DFT results

* ordered In0.5Ga0.5Sb [C222]: WC density of electronic states g(E) within roughly 0.4 eV on either side of the Fermi level 0.427 states/eV per atom
* Y6AlSb2 [P-62m], neutral C interstitial, 27-atom cell: PBEsol density of electronic states g(E) within roughly 0.4 eV on either side of the Fermi level 1.198 states/eV per atom
* PtIn2 [Fm-3m], Pb-for-In substitution, 1-in-16 replacement: HSE06 density of electronic states g(E) within roughly 0.4 eV on either side of the Fermi level 0.372 states/eV per atom
* La3AlGa3 [Imm2]: PBEsol density of electronic states g(E) within roughly 0.4 eV on either side of the Fermi level 0.924 states/eV per atom, arithmetic mean of the Voigt and Reuss shear moduli 24.30 GPa, VRH-averaged elastic modulus E 63.61 GPa, frequency of the highest optical mode at Γ in the computed cell 325.5 cm-1, mixing enthalpy with respect to Immm La3Ga4 and Immm La3Al4 -12.29 meV per atom, Poisson's ratio (Hill) 0.309
* NbPd5Ag2 [I4/mmm], Au-for-Pd substitution (next to 4 Ag, 2 Nb and 6 Pd), 1-in-20 replacement: vdW-DF3-opt2 density of electronic states g(E) within roughly 0.4 eV on either side of the Fermi level 0.500 states/eV per atom
* V2Ir3Pt3 [P-6m2]: r2SCAN density of electronic states g(E) within roughly 0.4 eV on either side of the Fermi level 0.829 states/eV per atom
* HfNbTa2C4 [P-1]: HSE06 density of electronic states g(E) within roughly 0.4 eV on either side of the Fermi level 0.255 states/eV per atom
* Hf3Te2 [I4/mmm]: vdW-DF3-opt2 density of electronic states g(E) within roughly 0.4 eV on either side of the Fermi level 0.661 states/eV per atom
* Ta4GaC3 [P63/mmc]: PBEsol density of electronic states g(E) within roughly 0.4 eV on either side of the Fermi level 0.294 states/eV per atom, arithmetic mean of the Voigt and Reuss shear moduli 160.1 GPa, VRH-averaged elastic modulus E 397.3 GPa, c11 470.8 GPa, c12 163.5 GPa, c13 162.2 GPa
* CaAg11Zn [P-1]: HSE06 density of electronic states g(E) within roughly 0.4 eV on either side of the Fermi level 0.269 states/eV per atom
* Au4InBiSb2 [I4/mmm], Pb-for-Bi substitution, 1-in-4 replacement: r2SCAN+SOC density of electronic states g(E) within roughly 0.4 eV on either side of the Fermi level 0.450 states/eV per atom
* ε-Fe2N-type ditungsten carbide: r2SCAN density of electronic states g(E) within roughly 0.4 eV on either side of the Fermi level 0.528 states/eV per atom
* TaWC [P-3m1], Nb substituting for Ta (site 2 of 2), 6.25% Nb: r2SCAN-L density of electronic states g(E) within roughly 0.4 eV on either side of the Fermi level 0.358 states/eV per atom
* Ir3Si [I4/mcm], Rh-for-Ir substitution (13-fold site), Rh doping level: 4.17%: PBEsol density of electronic states g(E) within roughly 0.4 eV on either side of the Fermi level 0.595 states/eV per atom
* LaAg3In2 [P63/mmc], neutral La vacancy, 36-atom host supercell: vdW-DF2 (remark: doubtful) density of electronic states g(E) within roughly 0.4 eV on either side of the Fermi level 0.467 states/eV per atom
* Nb3S4 [P63/m]: SOGGA density of electronic states g(E) within roughly 0.4 eV on either side of the Fermi level 0.388 states/eV per atom